Computed values

Task: estimate the r2SCAN+U result for lanthanum manganese oxide (LaMnO₃) [C2/c, monoclinic].
Answer: highest plasma frequency 1.57 eV